First-principles data

InSiTe3, neutral V(Te) center in a sheet, calculated in a cell of 30 atoms; vdW-DF3-opt2 (remark: doubtful); ionization potential: 5.47 eV
InGa3PSb3 in Amm2, S(Sb) center (next to 3 Ga and 1 In), substituted fraction x = 1/12; r2SCAN; lattice constant a: 4.305 Å; lattice constant b: 8.507 Å; lattice constant c: 12.12 Å; mean distance from the doped site to its 4 nearest neighbours: 2.554 Å; change in volume per atom: -0.915 %